Simulation summary

Within B2GP-PLYP-D3(BJ)//ωB97X-D3(BJ), gaseous MoCl(NCMe)2⁻ (singlet, anion of: bis(acetonitrile)chloromolybdenum) is found to have an electronic energy difference (triplet minus singlet) of 0.54 eV.